Computed values

Task: estimate the PET-OMat, by classical dynamics result for NaTbO2 (I41/amd) (element: Na, temperature: 1200, vacancies: 2).
Answer: log₁₀ D*(Na) (value or upper bound, 1200 K, 2% Na vacancies, uMLIP MD) -7.62 cm²/s, log₁₀ of the MD-simulated 1200 K Na ionic conductivity σ (Na vacancy fraction 2%, universal MLIP, may be an upper limit) -2.99 S/cm and Arrhenius barrier E_act for Na diffusion at a vacancy fraction of 2% on Na sites, by MD with a universal ML force field 0.87 eV